{"compound": "corundum (aluminum(III) oxide)", "system": "lead on the aluminum site (PbAl), charge 0, spin 1/2, about C3 symmetry, nucleus: Al with 6 O at 1.81 to 1.99 Å, 3.17 Å from the atom with the most spin, mean of 3 alike", "method": "PBEsol on HSE06 geometries", "remark": "the isotropic part lacks core polarization", "isotropic ²⁷Al hyperfine coupling a [MHz]": -4.14, "axial ²⁷Al hyperfine coupling b (A∥ = a + 2b) [MHz]": 0.39}
{"compound": "w-aluminium nitride", "system": "complex formed by a nitrogen monovacancy and yttrium on the aluminum site (VN–YAl), charge -1, spin 1, about Cs symmetry, nucleus: Al with 3 N at 1.90 to 1.95 Å, 2.85 Å from the atom with the most spin", "method": "PBEsol on HSE06 geometries", "remark": "the ground state is unsure; the isotropic part lacks core polarization", "isotropic ²⁷Al hyperfine coupling a [MHz]": 127, "axial ²⁷Al hyperfine coupling b (A∥ = a + 2b) [MHz]": 8.56}